AcTeCl (P4/nmm) by r2SCAN+rVV10 => electron DOS effective mass 0.41 m₀, CB effective density of states at 300 K 6.6e+18 cm⁻³, energy separation between the two lowest conduction bands 1.34 eV, effective mass of a hole (m*<sub>h</sub>) 1.1 m₀, hole density-of-states effective mass 1.5 m₀, effective density of states at the valence band edge at 300 K 4.8e+19 cm⁻³
AlFeF<sub>6</sub> (P-31c) by r2SCAN+U => bulk elastic modulus 60 GPa
CoMn (Pm-3m) by r2SCAN => real part of the dielectric function at 633 nm 9.1, imaginary part of the dielectric function at 633 nm 14
SrMg5Zn2 (Immm) by r2SCAN => CIE L* 88, color coordinate a* 1, CIE b* -1, chroma in the CIE L*a*b* colour space 1
MnVO3 (P-1) by HSE06 => theoretical band gap E<sub>g</sub> 2.7 eV
PdAg<sub>3</sub>F<sub>7</sub> (Cm) by r2SCAN => theoretical E<sub>g</sub> (direct) 0.85 eV
Ca2Au7Ga (P-4m2) by HSE06 => theoretical band gap E<sub>g</sub> 0.0 eV
ScMgBi2 (R3m) by r2SCAN+rVV10 => average interband ε₂ between 800 and 2500 nm 9.6